Calculated properties

β-tungsten oxide (W10O29) | r²SCAN+D3 | formation energy from the elements: -2.30 eV per atom [measured: formation enthalpy -16200 kJ/mol for W20O58, or -2.15 eV/atom (monoclinic)]
defect chalcopyrite HgIn2Te4 | DFT (PBE) | formation energy from the elements: -0.30 eV per atom